crystal & symmetry & system & theory & E_f [eV] \\
\hline
Al₂GaCuNi₂ & P3̄m1, #164 & V_Cu⁰, Cu-rich & r²SCAN & -0.12 \\
KInSe & Cmcm & neutral Se vacancy, Se-rich & r2SCAN+rVV10 & 3.11 \\
Al₂Zn₆Cd₃S₁₁ & P31m, #157 & V_Cd⁰, Cd-rich & r2SCAN+rVV10 & 2.28 \\
Al₂Sc₂C₃ & R3̄m, #166 & V_Al⁰, Al-rich & r²SCAN & 4.09 \\
Ge₄TeSe₃ & R3m, #160 & V_Ge⁰, Ge-rich & r2SCAN+rVV10 & -0.24 \\
SrBa₂Ge₂Si₂Se & Ima2, #46 & V_Se⁰, Se-rich & r2SCAN+rVV10 & 4.61 \\
Ca₁₅Ge₈SiO₃₂ & P1, #1 & V_Ge⁰, Ge-rich & r²SCAN & -0.27 \\
Ta₂KRbTe₂O₁₂ & Imm2, #44 & V_O⁰, O-rich & HSE06 & 2.30 \\
Al₅NiCo₃Mn & R3m, #160 & V_Mn⁰, Mn-rich & r²SCAN & -0.22 \\
ZnMgO₂ & I4₁/amd, #141 & V_O⁰, O-rich & HSE06 & 5.43 \\
CuRbCsAs & Pmn2₁, #31 & V_Cu⁰, Cu-rich & r²SCAN & 0.36 \\
Na3Fe3Te2O12 & Ia-3d & neutral O vacancy, O-rich & r2SCAN+rVV10 & 3.39 \\
α-AlNaO₂ & R3̄m, #166 & V_O⁰, O-rich & r²SCAN & 7.33 \\
Mo3(P2O7)2 & P-1 & neutral Mo vacancy, Mo-rich & r2SCAN+U & 1.63 \\
La7Sc8ThO24 & P1 & neutral O vacancy, O-rich & r²SCAN & 6.41 \\
cubic Gd₂Ge₂O₇ & - & V_O⁰, O-rich & r²SCAN & 5.42 \\
Y2Al2C3 & R-3m & neutral Al vacancy, Al-rich & r²SCAN & 2.03 \\
KGaAl2Te4 & C2/c & neutral Ga vacancy, Ga-rich & r²SCAN & 0.44 \\
RbKSi2 & P23 & neutral K vacancy, K-rich & r²SCAN & 1.29 \\
AgY₂Si₃ & P6/mmm, #191 & V_Y⁰, Y-rich & r²SCAN & 3.52 \\
Zr2O(AsO4)2 & Cmce & neutral O vacancy, O-rich & r2SCAN0 & 2.46 \\
Nb₃Ge & P4₂/n, #86 & V_Ge⁰, Ge-rich & r²SCAN & 3.92 \\
tetragonal Mo₃Gd₂O₁₂ & - & V_Mo⁰, Mo-rich & r²SCAN & 11.59 \\
Ba₄B₁₁O₂₀F & Cmc2₁, #36 & V_O⁰, O-rich & r²SCAN & 5.87 \\
Al₂RhFe & I4/mmm, #139 & V_Fe⁰, Fe-rich & r²SCAN & 0.42 \\
Sc₈SbO₃₂As₇ & I4̄2m, #121 & V_O⁰, O-rich & r²SCAN & 1.75 \\
Au₂LaGe₂ & I4/mmm, #139 & V_La⁰, La-rich & r²SCAN & 4.36 \\
Ir₂Bi₅O₁₂ & C2/m, #12 & V_O⁰, O-rich & r²SCAN & 1.47 \\
InRhTm₄ & F4̄3m, #216 & V_In⁰, In-rich & r²SCAN & 2.64 \\
ZnAgLu₂ & Fm3̄m, #225 & V_Zn⁰, Zn-rich & r²SCAN & 1.52 \\
AuBa₂O₃ & Immm, #71 & V_O⁰, O-rich & r2SCAN+rVV10 & 1.68 \\
Cd₂CaSr₂As₂Se₂ & R3̄m, #166 & V_Se⁰, Se-rich & r2SCAN+rVV10 & 5.19 \\